Calculated properties

the gas-phase reaction P(OtBu)3 + NH3 → P(NH2)(OtBu)2 + tBuOH
functional: ωB97M-V//PBE0-D3(BJ)
remark: not checked against measurements; the barrier from the reactants' complex may be much higher
activation enthalpy at 298 K (one step, from separated reactants): 153.1 kJ/mol
Gibbs energy of activation at 298 K and 1 bar (one step, from separated reactants): 202 kJ/mol
Gibbs energy of activation at 500 K and 1 bar (one step, from separated reactants): 235 kJ/mol
Gibbs energy of activation at 700 K and 1 bar (one step, from separated reactants): 268 kJ/mol